DFT results

Formula & System & Functional & Remark & Result \\
\hline
Y-substituted wurtzite AlN (16.7% of all cation sites) with substitution limited to every second c-plane cation layer & monodomain state, Al$_{40}$Y$_8$N$_{48}$ cell at its equilibrium lattice parameters & DFT-LDA & not checked against measurements & piezoelectric coefficient e$_{33}$ 1.75 C m⁻²; piezoelectric coefficient e$_{31}$ -0.64 C m⁻²; piezoelectric coefficient e$_{15}$ -0.44 C m⁻²; piezoelectric stress constant e$_{31}$,f of a clamped thin film -1.38 C m⁻² \\
wurtzite AlN with Hf on 4.17% of the cation sites and C on 4.17% of the anion sites & zero stress, one Al$_{46}$Hf$_2$C$_2$N$_{46}$ special quasirandom structure (SQS), single-domain & HSE & not checked against measurements & piezoelectric coefficient e$_{33}$ 1.95 C m⁻²; piezoelectric coefficient e$_{31}$ -0.67 C m⁻²; piezoelectric coefficient e$_{15}$ -0.28 C m⁻²; piezoelectric stress constant e$_{31}$,f of a clamped thin film -1.29 C m⁻² \\
wurtzite AlN with Nd on 25% of the cation sites & stress-free, one quasi-random Al36Nd12N48 cell, single domain & HSE & not checked against measurements & piezoelectric coefficient e$_{33}$ 1.43 C m⁻²; piezoelectric coefficient e$_{31}$ -0.71 C m⁻²; piezoelectric coefficient e$_{15}$ -0.53 C m⁻²; piezoelectric stress constant e$_{31}$,f of a clamped thin film -1.27 C m⁻² \\
wurtzite AlN with Li on 8.33% of the cation sites and Ti on 16.7% of the cation sites & stress-free, one quasi-random Al36Ti8Li4N48 cell, single domain & HSE & not checked against measurements & piezoelectric coefficient e$_{33}$ 1.94 C m⁻²; piezoelectric coefficient e$_{31}$ -0.50 C m⁻²; piezoelectric coefficient e$_{15}$ -0.21 C m⁻²; piezoelectric stress constant e$_{31}$,f of a clamped thin film -1.37 C m⁻² \\
wurtzite AlN with La on 33.3% of the cation sites & (0001) film at -3% biaxial strain, one quasi-random Al32La16N48 cell, single domain & GGA-PBEsol & not checked against measurements; functionals disagree widely & piezoelectric coefficient e$_{33}$ 0.58 C m⁻² \\
wurtzite AlN with B on 4.17% of the cation sites and Lu on 4.17% of the cation sites & stress-free, one quasi-random Al44B2Lu2N48 cell, single domain & r2SCAN+rVV10 & not checked against measurements & piezoelectric coefficient e$_{33}$ 1.52 C m⁻²; piezoelectric coefficient e$_{31}$ -0.57 C m⁻²; piezoelectric coefficient e$_{15}$ -0.29 C m⁻²; piezoelectric stress constant e$_{31}$,f of a clamped thin film -1.05 C m⁻² \\
lanthanum-doped wurtzite AlN (8.33% of cation sites) & (0001) layer biaxially strained by -3%, one quasi-random Al$_{44}$La$_4$N$_{48}$ structure, one polar domain & r²SCAN & not checked against measurements & piezoelectric coefficient e$_{33}$ 0.97 C m⁻²; piezoelectric coefficient e$_{31}$ -0.71 C m⁻²; piezoelectric coefficient e$_{15}$ -0.64 C m⁻²; piezoelectric stress constant e$_{31}$,f of a clamped thin film -0.99 C m⁻² \\
gadolinium-doped wurtzite Al$_{0.75}$Sc$_{0.25}$N (16.7% of cation sites) & zero stress, one Al$_{28}$Sc$_{12}$Gd$_8$N$_{48}$ special quasirandom structure (SQS), single-domain & GGA-PBEsol & not checked against measurements & piezoelectric coefficient e$_{33}$ 2.52 C m⁻²; piezoelectric coefficient e$_{31}$ -0.74 C m⁻²; piezoelectric coefficient e$_{15}$ -0.33 C m⁻²; piezoelectric stress constant e$_{31}$,f of a clamped thin film -2.46 C m⁻² \\
Mg/Nb co-substituted Pca2₁ ZrO$_2$ (Mg on 3.12% of cation sites, Nb on 6.25% of cation sites) & 0 GPa, Zr$_{29}$Nb$_2$MgO$_{64}$ quasirandom supercell, single configuration, single domain, 1-axis on the long axis, 3-axis on the polarization vector as defined from cubic fluorite & r2SCAN+rVV10 & not checked against measurements & piezoelectric coefficient e$_{33}$ -1.71 C m⁻²; piezoelectric coefficient e$_{31}$ -1.97 C m⁻²; piezoelectric coefficient e$_{32}$ -1.99 C m⁻²; piezoelectric coefficient e$_{15}$ -0.29 C m⁻²; piezoelectric coefficient e$_{24}$ 0.76 C m⁻² \\
Al,Ti-codoped polar orthorhombic (Pca2_1) ZrO$_2$ with Al on 12.5% and Ti on 6.25% of the cation sites and compensating vacancies on 3.12% of the O sites & 0 GPa, Zr$_{26}$Al$_4$Ti$_2$O$_{62}$ quasirandom supercell, single configuration, single domain, 1-axis on the long axis, 3-axis on the polarization vector as defined from cubic fluorite & DFT-LDA & not checked against measurements & piezoelectric coefficient e$_{33}$ -2.08 C m⁻²; piezoelectric coefficient e$_{31}$ -1.19 C m⁻²; piezoelectric coefficient e$_{32}$ -1.36 C m⁻²; piezoelectric coefficient e$_{15}$ -0.17 C m⁻²; piezoelectric coefficient e$_{24}$ 0.51 C m⁻² \\
wurtzite Al0.75Sc0.25N with Y on 16.7% of the cation sites & stress-free, one quasi-random Al28Sc12Y8N48 cell, single domain & GGA-PBEsol & not checked against measurements & piezoelectric coefficient e$_{33}$ 2.73 C m⁻²; piezoelectric coefficient e$_{31}$ -0.79 C m⁻²; piezoelectric coefficient e$_{15}$ -0.30 C m⁻²; piezoelectric stress constant e$_{31}$,f of a clamped thin film -2.81 C m⁻² \\
polar orthorhombic (Pca21) Hf0.5Zr0.5O2 with Ba on 3.12% of the cation sites and compensating vacancies on 1.56% of the O sites & (001) film at 0% biaxial strain, one quasi-random Zr16Hf15BaO63 cell, single domain, axis 1 the long one and 3 along the polarization as counted from fluorite & GGA-PBEsol & not checked against measurements & piezoelectric coefficient e$_{33}$ -1.43 C m⁻²; piezoelectric coefficient e$_{31}$ -1.51 C m⁻²; piezoelectric coefficient e$_{32}$ -1.72 C m⁻²; piezoelectric coefficient e$_{15}$ -0.25 C m⁻²; piezoelectric coefficient e$_{24}$ 0.64 C m⁻² \\